| Compound | Symmetry | Method | net magnetization [μ_B/atom] |
|---|---|---|---|
| Mg₃NiO₄ | Cmmm | GGA-PBEsol | 0.2 |